First-principles data

tetragonal PtRhNi2 in No. 123 / r2SCAN / magnetization M: 0.8 Bohr magnetons per atom
monoclinic TcPbI6 in No. 12 / r2SCAN+rVV10 / magnetization M: 0.0 Bohr magnetons per atom